PBEsol + Boltzmann transport predicts that cubic ZrP (remark: the same calculation in r2SCAN missed its lab check) has a phonon-limited resistivity at 295 K of 22.9 μΩ cm and a phonon-limited resistivity at 373 K of 29.5 μΩ cm. r2SCAN + Boltzmann transport gives Pd₂In [Pnma, #62] (remark: this method missed its lab check) a phonon-limited resistivity at 295 K (along a) of 23.2 μΩ cm, a phonon-limited resistivity at 295 K (along b) of 9.89 μΩ cm, a phonon-limited resistivity at 295 K (along c) of 7.27 μΩ cm and a phonon-limited resistivity at 295 K (averaged over directions) of 10.7 μΩ cm.